When a neutral Nb vacancy (next to 5 Al, 7 Co and 4 Nb) in NbCoAl [Amm2] (36-atom cell, from the pure elements) is calculated with HSE (remark: doubtful: it includes the strain energy of another functional's geometry), the energy of formation is 2.98 eV.